We ran RPA@r2SCAN on ZrNb3N4 in Pm-3m (remark: doubtful: the cell and its end members may not have kept one structure) and found that its energy of mixing ΔE_mix (reference states: ZrN and NbN, both in space group Fm-3m) is 1.666 meV atom⁻¹.